the gas-phase oxidative addition Ir(C2H4)Cp + H2O → IrH(C2H4)Cp(OH) was studied in ωB97M-V//ωB97X-D3(BJ), where its ratio of the Eckart tunneling-corrected to the uncorrected rate constant for the highest TS at 100 °C equals 2.3, its ratio of the Eckart tunneling-corrected to the uncorrected rate constant for the highest TS at 200 °C equals 1.7, its ratio of the Eckart tunneling-corrected to the uncorrected rate constant for the highest TS at 300 °C equals 1.5 and its ratio of the Eckart tunneling-corrected to the uncorrected rate constant for the highest TS at 400 °C equals 1.3.

Within rev-vdW-DF2, HCl adsorbed on Ru/Si-terminated CsCl-type RuSi(110) is found to have a zero-point energy change on adsorption (ΔZPE) of 0.03 eV, a net charge of the adsorbed species by Bader analysis of 0.03 e, a work function change upon adsorption at one adsorbate per 0.97 nm² of -0.38 eV and a wavenumber of the stiffest harmonic adsorbate mode of 2640 cm^-1.